Computed values

r2SCAN predicts that Ag3MoO3F3 [R3] has a mean atoms-in-molecules (AIM) basin volume for Ag of 18.3 Å³, a mean atoms-in-molecules (AIM) basin volume for Mo of 8.8 Å³, a mean atoms-in-molecules (AIM) basin volume for O of 12.8 Å³ and a mean atoms-in-molecules (AIM) basin volume for F of 12.2 Å³.